isolated neutral Ga–I atom pair, in the lowest electronic state located / scalar-relativistic r²SCAN / highest occupied molecular orbital (HOMO) energy at r = 1.3 Å: -3.87 eV / highest occupied molecular orbital (HOMO) energy at r = 1.4 Å: -4.09 eV / highest occupied molecular orbital (HOMO) energy at r = 1.5 Å: -4.30 eV / highest occupied molecular orbital (HOMO) energy at r = 1.6 Å: -4.51 eV / highest occupied molecular orbital (HOMO) energy at r = 1.8 Å: -4.95 eV / highest occupied molecular orbital (HOMO) energy at r = 2 Å: -5.41 eV
amorphous Al2O3 with 7.2×10¹⁴ OH/cm², MoCl5 adsorbed on a full inhibitor layer of butylsilane (bound by SiH3(nBu) + H* → SiC4H11* + H2; 2.7 per nm²), 1.11 nm² slab cell, gas phase at 10 Pa / transition-state theory on optB88-vdW//r²SCAN+rVV10 (remark: not checked against measurements; one patch of a glass that a learned potential made; the slab has a lower form; with estimated vibrations) / log10 θeq of the intact molecule at 400 °C, neglecting reactions: -6.6
the reaction WI3* → WI2* + I* on Si-terminated tetragonal WSi2(112) / rev-vdW-DF2 / breaking W-I bond distance at the TS: 3.46 Å / ν‡ (magnitude of the imaginary frequency, fixed slab): 27 cm-1 / total net Bader charge of the adsorbed species in the TS geometry: -0.85 e / zero-point energy correction to the forward activation energy: 0.00 eV
the gas-phase reaction P(OtBu)3 + NH3 → P(NH2)(OtBu)2 + tBuOH / transition-state theory on ωB97M-V//PBE0-D3(BJ) (remark: not checked against measurements; the barrier from the reactants' complex may be much higher) / log10 k_eff (s⁻¹) per molecule at 100 Pa co-reactant pressure and 200 °C: -15.5 / log10 k_eff (s⁻¹) per molecule at 100 Pa co-reactant pressure and 300 °C: -12.4 / log10 k_eff (s⁻¹) per molecule at 100 Pa co-reactant pressure and 400 °C: -10.3
insertion TaBr5(g) + SiF2(g) → Ta(SiBrF2)Br4(g) / r²SCAN-D4//ωB97X-D3(BJ) (remark: the same calculation in ωB97M-V missed its lab check on transition metals' reaction enthalpies) / ΔHr(T = 298 K): -122.7 kJ mol⁻¹
GaAs (F-43m), ordered alloy with P on 1 of 4 As sites, neutral Ga4As3P cell of symmetry P-43m, in shear on (111) along [11-2], other stresses relaxed / DFT (r2SCAN) / Ga-As bond length (most elongated bond of this type) under a shear strain of 0%: 2.446 Å / Ga-As bond length (most elongated bond of this type) under a shear strain of 1.4%: 2.446 Å / Ga-As bond length (most elongated bond of this type) under a shear strain of 3.5%: 2.447 Å / Ga-As bond length (most elongated bond of this type) under a shear strain of 7%: 2.453 Å / Ga-As bond length (most elongated bond of this type) under a shear strain of 10.5%: 2.461 Å / Ga-As bond length (most elongated bond of this type) under a shear strain of 14%: 2.472 Å
gaseous WF5(NHtBu), name: (tert-butylamido)pentafluorotungsten / B2GP-PLYP-D3(BJ)//ωB97X-D3(BJ) (remark: not checked against measurements; the ion is at best metastable) / ionization energy (adiabatic): 9.43 eV
H-passivated Si(110) (one H per top-layer Si), recoil ejection of SiH from the surface, single trajectory, recoil energy 10.53 eV, whole SiH group kicked along the outward surface normal, 3 Si–Si bonds to the surface, group's Si atom 1.22 Å below the topmost atom, 1.25 nm² cell, 0 K / r²SCAN molecular dynamics / potential energy change at 76.14 fs: 8.43 eV / potential energy change at 98.74 fs: 8.49 eV